Crystal & System & Method & Remark & IR intensity per cell with the field normal to the surface [km/mol] \\
\hline
amorphous SiO2 with a surface OH density of 4.1 nm⁻² & band of the O-H stretch of hydrogen-bonded OH bonded to Si (the higher in wavenumber of 2 such; one mode per cell) at the reacting site after the step O-H* + O-Hf(OH)3* → (O)2Hf(OH)2* + H2O (earlier: HfCl4 binds at O-H and loses Cl as HCl, then H2O replaces the grafted group's Cl with OH, releasing HCl (three times)), in-plane cell area of 1.5 nm² & r²SCAN+rVV10 & not checked against measurements; one small patch, and a learned potential made the glass; the product may have lower forms & 8.5 \\